Crystal	Space group	System	Functional	Result
C2Cl3N	P21/c	at 1.5 GPa	r2SCAN+rVV10+SOC	atomic volume 18.2 A^3/atom
Ba2NiAg3Si2	P3m1	at 6 GPa	HSE06 hybrid DFT	atomic volume 22.0 A^3/atom
Rb2SiH5F	I4mm	-	GGA-PBEsol	Hill-averaged shear modulus G_H 9.95 GPa; Hill-averaged Young's modulus 25.42 GPa; elastic stiffness constant C11 36.30 GPa; elastic stiffness constant C12 12.73 GPa; elastic stiffness constant C13 11.69 GPa
Fe3Ni	Immm	-	revTPSS	net magnetic moment μ 2.15 μ_B/atom
SnV2S5Te	P3m1	-	DFT-LDA	net magnetic moment μ 0.06 μ_B/atom
MnS	P42/mnm	-	r2SCANh	net magnetic moment μ 0.00 μ_B/atom
IrCoSi	P4/nmm	-	TPSS	near-Fermi-level density of states (DOS, window half-width ≈ 0.2 eV) 1.080 states/eV per atom
CdHgZn2S4	Ama2	-	Stillinger-Weber (force field)	K_0 77 GPa